Computed values

At the HSE06 level, Al2PSb in Cm shows a calculated largest E_g near the Fermi energy of 1.351 eV and a calculated electronic gap between occupied and empty levels of 1.351 eV.

At the vdW-DF-cx level, ScZrRuFe in F-43m shows a near-Fermi-level density of states (DOS, window half-width ≈ 0.2 eV) of 0.721 states/eV per atom and a ⟨v_F⟩ of 4.142 10⁵ m/s.

According to HSE06, the (100) surface of Sr2CuGaO3S in P4/nmm, tetragonal (7.7 Å film) has a valence band maximum below the vacuum level of 3.92 eV.

At the HSE06 level, the (11-20) surface of NaLuPo2 in R-3m (8.8 Å film) shows a conduction band minimum below the vacuum level of 3.10 eV.

According to r²SCAN, the (010) surface of ThTlTe2Br in P21/m (8.9 Å film) has an E_surf of 0.42 J m-2.

According to HSE06, the (100) surface of Sr4Sn2Bi5 in P2/m, monoclinic (16.0 Å film) has a work function of 4.12 eV.

According to PBEsol, a slab cut parallel to the (10-10) plane of Y4PdZn2Al (about 7 Å thick ({211} on the underlying cubic axes), with Sn for the outermost Al) has an average nearest-neighbor distance ⟨d_NN⟩ of 2.909 Å, a thickness excluding van der Waals radii of 5.861 Å and a distance from a substituent to the closest unsubstituted atom of the slab of 3.076 Å.

At the HSE06 level, Al substituting for Co in Mg2RuCoSb2 in C2/c (1 in 4) (remark: doubtful: it includes the strain energy of another functional's geometry) shows an energy of substitution of -1.21 eV.

At the PBEsol level, a neutral Y interstitial in Y3Zn2Si4 in C2/m (27-atom cell, from the pure elements) shows a defect formation energy of 4.17 eV.

At the HSE06 level, Cl substituting for Se (site 2 of 2) in Pb2SSe in Pmmm (1 in 6) shows an energy of substitution of 0.06 eV.

At the HISS level, a (100) film of Na3H2I (about 9 Å thick (on the ordered crystal's own axes), with Ag for the outermost Na) shows a calculated minimum direct band gap of 3.934 eV.

According to r²SCAN, V4AuAlC2 in P-6m2, hexagonal has an a-axis lattice constant of 2.916 Å and a c lattice constant of 13.16 Å.